1. organosilicate glass (SiCOH) with one methyl group to three Si (modelled as Si30C10O55H30), reaction Si-CH3 + HCl → Si-Cl + CH4 of one molecule with one Si-CH3 bond, at one 1.84 Å bond picked as typical, with the attacked Si bonded to 3 O and 1 C, and the leaving C to 3 H and 1 Si at angles of 107°, 113° and 114° to the bond, with the molecule beside it, before it reacts: r2SCAN+rVV10 (remark: the glass is a bond-switching model) Bader charge of the attacked Si 3.15 e, Bader charge of the leaving C -0.77 e, Bader charge of the molecule's Cl -0.34 e, Bader charge of the transferred H 0.33 e
2. amorphous SiOCN with 11% H (modelled as Si40O40N18C10H14), reaction Si-O + H2 → Si-H + H-O of one molecule with one Si-O bond, at one 1.62 Å bond picked as typical, with the attacked Si bonded to 3 O and 1 N, and the leaving O to 2 Si at an angle of 120° to the bond, in the product: r2SCAN+rVV10 (remark: the glass is a bond-switching model; the attacked bond doesn't fully break) Bader charge of the attacked Si 3.13 e, Bader charge of the leaving O -1.52 e, Bader charge of the molecule's attacking H -0.69 e, Bader charge of the transferred H 0.67 e
3. Si40O70 model of amorphous SiOₓ with x = 1.75, reaction Si-Si + HF → Si-F + H-Si of one molecule with one Si-Si bond, at one 2.32 Å bond picked as typical, with the attacked Si bonded to 3 O and 1 Si, and the leaving Si to 2 O and 2 Si at angles of 106°, 106° and 117° to the bond, with the molecule beside it, before it reacts: r2SCAN+rVV10 (remark: the glass is a bond-switching model) Bader charge of the attacked Si 2.38 e, Bader charge of the leaving Si 1.87 e, Bader charge of the molecule's F -0.81 e, Bader charge of the transferred H 0.76 e
4. hydrogenated amorphous silicon carbide (SiC:H) with 42% H (modelled as Si40C44H60), reaction Si-H + H2 → Si-H + H2 of one molecule with one Si-H bond, at one 1.47 Å bond picked for a low transition state, with the attacked Si bonded to 1 H and 3 C, and the leaving H to 1 Si, at the transition state: r2SCAN+rVV10 (remark: the glass is a bond-switching model; other bonds change too) Bader charge of the attacked Si 2.74 e, Bader charge of the leaving H -0.40 e, Bader charge of the molecule's attacking H -0.44 e, Bader charge of the transferred H 0.07 e
5. hydrogenated amorphous silicon carbonitride (SiCN:H) with 39% H (modelled as Si36N22C28H54), reaction Si-N + H2S → Si-SH + H-N of one molecule with one Si-N bond, at one 1.79 Å bond picked for a low product, with the attacked Si bonded to 4 N, and the leaving N to 3 Si at angles of 112° and 127° to the bond, in the product: r2SCAN+rVV10 (remark: the glass is a bond-switching model) Bader charge of the attacked Si 3.02 e, Bader charge of the leaving N -2.01 e, Bader charge of the molecule's S -0.65 e, Bader charge of the transferred H 0.45 e
6. fluorine-doped silicate glass (SiOF) with 7 at% F (Si36F8O68 supercell), reaction Si-O + NH3 → Si-NH2 + H-O of one molecule with one Si-O bond, after reaction at a typical 1.62 Å bond between the Si under attack (4 O neighbors) and the leaving O (2 Si neighbors, bond angle 141°): r2SCAN+rVV10 (remark: the glass is a bond-switching model) Bader charge of the attacked Si 3.22 e, Bader charge of the leaving O -1.49 e, Bader charge of the molecule's N -1.62 e, Bader charge of the transferred H 0.64 e
7. Si28B24N54C8H10 model of amorphous SiBCN with 8 at.% hydrogen, reaction Si-N + H2O → Si-OH + H-N of one molecule with one Si-N bond, at one 1.72 Å bond picked as typical, with the attacked Si bonded to 3 N and 1 C, and the leaving N to 1 B and 2 Si at angles of 108° and 117° to the bond, at the transition state: r2SCAN+rVV10 (remark: the glass is a bond-switching model; other bonds change too; the attacked bond doesn't fully break) Bader charge of the attacked Si 3.00 e, Bader charge of the leaving N -2.15 e, Bader charge of the molecule's O -1.40 e, Bader charge of the transferred H 0.49 e
8. amorphous SiO2 (densified), reaction Si-O + H2O → Si-OH + H-O of one molecule with one Si-O bond, pre-reaction complex at a representative 1.63 Å Si–O bond, attacked Si coordinated by 4 O, leaving O by 2 Si at 131° to that bond: r2SCAN+rVV10 (remark: the glass is a bond-switching model; other bonds change too) Bader charge of the attacked Si 3.26 e, Bader charge of the leaving O -1.63 e, Bader charge of the molecule's O -1.39 e, Bader charge of the transferred H 0.70 e
9. amorphous porous organosilicate (SiCOH) with a 2:3 molar ratio of methyl groups to silicon (Si27C18O45H54 structural model), reaction Si-O + HCl → Si-Cl + H-O of one molecule with one Si-O bond, pre-reaction complex at a representative 1.61 Å Si–O bond, attacked Si coordinated by 4 O, leaving O by 2 Si at 149° to that bond: r2SCAN+rVV10 (remark: the glass is a bond-switching model) Bader charge of the attacked Si 3.27 e, Bader charge of the leaving O -1.65 e, Bader charge of the molecule's Cl -0.38 e, Bader charge of the transferred H 0.36 e
10. organosilicate glass (SiCOH) with CH2 as a quarter of its bridges (modelled as Si32C16O48H32), reaction Si-O + H2 → Si-H + H-O of one molecule with one Si-O bond, at one 1.62 Å bond picked as typical, with the attacked Si bonded to 3 O and 1 C, and the leaving O to 2 Si at an angle of 138° to the bond, before the molecule comes: r2SCAN+rVV10 (remark: the glass is a bond-switching model) Bader charge of the attacked Si 3.15 e, Bader charge of the leaving O -1.64 e
11. Al2SiO5 glass, reaction Si-O + HF → Si-F + H-O of one molecule with one Si-O bond, at one 1.7 Å bond picked as typical, with the attacked Si bonded to 4 O, and the leaving O to 2 Si and 1 Al at angles of 92° and 139° to the bond, with the molecule beside it, before it reacts: r2SCAN+rVV10 (remark: a learned potential made the glass; other bonds change too) Bader charge of the attacked Si 3.24 e, Bader charge of the leaving O -1.66 e, Bader charge of the molecule's F -0.83 e, Bader charge of the transferred H 0.72 e
12. phosphosilicate glass with one P to eight Si (modelled as Si32P4O74), reaction Si-O + NH3 → Si-NH2 + H-O of one molecule with one Si-O bond, at one 1.61 Å bond picked as typical, with the attacked Si bonded to 4 O, and the leaving O to 2 Si at an angle of 156° to the bond, before the molecule comes: r2SCAN+rVV10 (remark: the glass is a bond-switching model) Bader charge of the attacked Si 3.28 e, Bader charge of the leaving O -1.64 e
13. Y2Si2O7 glass, reaction Si-O + H2O → Si-OH + H-O of one molecule with one Si-O bond, at one 1.7 Å bond picked for a low product, with the attacked Si bonded to 4 O, and the leaving O to 2 Si and 1 Y at angles of 128° and 139° to the bond, in the product: r2SCAN+rVV10 (remark: a learned potential made the glass; other bonds change too) Bader charge of the attacked Si 3.22 e, Bader charge of the leaving O -1.52 e, Bader charge of the molecule's O -1.50 e, Bader charge of the transferred H 0.67 e
14. Si3N4 glass, reaction Si-N + H2S → Si-SH + H-N of one molecule with one Si-N bond, at the top of the reaction barrier for one typical 1.81 Å bond, first shell of the attacked Si: 4 N, of the leaving N: 3 Si at 114° and 125° to the bond: r2SCAN+rVV10 (remark: a learned potential made the glass; other bonds change too; the highest of 2 saddles; a higher saddle may lie on the way) Bader charge of the attacked Si 2.95 e, Bader charge of the leaving N -1.88 e, Bader charge of the molecule's S -0.75 e, Bader charge of the transferred H 0.32 e
15. amorphous silicon nitride with 20 at.% incorporated H (SiN:H, simulated as Si44N62H26), reaction Si-N + H2 → Si-H + H-N of one molecule with one Si-N bond, for one 1.8 Å Si–N linkage taken as typical, its target Si having 4 bonds to N and its leaving N bridging 3 Si at 113° and 140° to the linkage, computed before adding the molecule: r2SCAN+rVV10 (remark: the glass is a bond-switching model) Bader charge of the attacked Si 3.08 e, Bader charge of the leaving N -2.30 e
16. Si-rich a-SiN:H with 13 at.% H (Si52N56H16 model), reaction Si-N + H2O → Si-OH + H-N of one molecule with one Si-N bond, at one 1.73 Å bond picked as typical, with the attacked Si bonded to 1 H, 2 N and 1 Si, and the leaving N to 3 Si at angles of 108° and 127° to the bond, in the product: r2SCAN+rVV10 (remark: the glass is a bond-switching model; the attacked bond doesn't fully break) Bader charge of the attacked Si 2.64 e, Bader charge of the leaving N -1.95 e, Bader charge of the molecule's O -1.43 e, Bader charge of the transferred H 0.40 e
17. amorphous Si-O-C network in which 9% of the atoms are C and none are H (model stoichiometry Si42C10O64), reaction Si-C + NH3 → Si-NH2 + H-C of one molecule with one Si-C bond, at one 2.05 Å bond picked for a low transition state, with the attacked Si bonded to 2 O and 2 C, and the leaving C to 4 Si at angles of 100°, 101° and 113° to the bond, in the product: r2SCAN+rVV10 (remark: the glass is a bond-switching model) Bader charge of the attacked Si 3.08 e, Bader charge of the leaving C -2.14 e, Bader charge of the molecule's N -1.61 e, Bader charge of the transferred H 0.06 e
18. Si2N2O glass, reaction Si-O + H2 → Si-H + H-O of one molecule with one Si-O bond, at the saddle point, single site chosen for low TS energy (bond length 1.64 Å, attacked Si bound to 1 O and 3 N, leaving O bound to 2 Si at 115° to the reacting bond): r2SCAN+rVV10 (remark: a learned potential made the glass; the attacked bond doesn't fully break) Bader charge of the attacked Si 3.09 e, Bader charge of the leaving O -1.54 e, Bader charge of the molecule's attacking H -0.59 e, Bader charge of the transferred H 0.51 e
19. non-crystalline SiO2 with 1 mol of OH per 6 mol of Si (simulation cell Si36O75H6), reaction Si-OH + HF → Si-F + H2O of one molecule with one Si-OH bond, at one 1.62 Å bond picked for a low transition state, with the attacked Si bonded to 4 O, and the leaving O to 1 H and 1 Si at an angle of 122° to the bond, at the transition state: r2SCAN+rVV10 (remark: the glass is a bond-switching model; the highest of 2 saddles) Bader charge of the attacked Si 3.26 e, Bader charge of the leaving O -1.46 e, Bader charge of the molecule's F -0.83 e, Bader charge of the transferred H 0.72 e
20. OSG (SiCOH) with one methyl group per Si atom (modeled as Si22C22O33H66), reaction Si-O + H2O → Si-OH + H-O of one molecule with one Si-O bond, pre-reaction complex at one representative 1.62 Å Si–O bond, attacked Si coordinated by 3 O and 1 C, leaving O by 2 Si, Si–O–Si angle 168°: r2SCAN+rVV10 (remark: the glass is a bond-switching model) Bader charge of the attacked Si 3.17 e, Bader charge of the leaving O -1.65 e, Bader charge of the molecule's O -1.27 e, Bader charge of the transferred H 0.63 e